At the HSE12s level, monoclinic copper germanium sulfide shows a threshold energy for strong absorption (10 per micrometer) of 1.937 eV, a reflectance R at λ = 589 nm of 32.26 %, a RI at 589 nm of 3.488, a k (589 nm) of 0.674, a RI at 193 nm of 2.508 and a k (193 nm) of 1.484. According to HSE06+BSE, GaCs₂H₄F in P4/mmm, No. 123 (lattice fixed to that of Cs₂AlH₄F) has a median optical excitation energy of 6.458 eV. According to r²SCAN, Al₂Co₂AuFeTi₂ in P4̄m2, No. 115 (biaxially strained by -1.5% in the (001) plane) has a D(E) averaged from about 0.4 eV below to about 0.4 eV above EF of 0.303 states/eV per atom and a largest atomic spin magnetic moment of 1.453 μ_B. According to HSE06, LaLiCdAs2 in P3m1 (-1.5% biaxial strain in the (0001) plane) has an average volume per atom of 23.5 Å3/atom.